Computed values

## AlCu₂Ba, (112̄0)-cut slab, around 13 Å in thickness, indices relative to the ordered structure's axes
MGGAC results
work function Φ: 3.13 eV